First-principles data

- uncovered (111) face of copper, surface Cu atom (bonded to H and 9 Cu; level with the adsorbate-free surface's top heavy atom; one of 6 alike) beside the adsorbed product of the step SiH2* → SiH* + H* (earlier: SiH4 dissociates at its bond to H, then the fragment gives H to the face), coverage 1.14 per nm²: r2SCAN+rVV10 (remark: the product may have lower forms) bond length Cu-H 1.73 Å, shortest bond length Cu-Cu 2.47 Å, longest bond length Cu-Cu 2.58 Å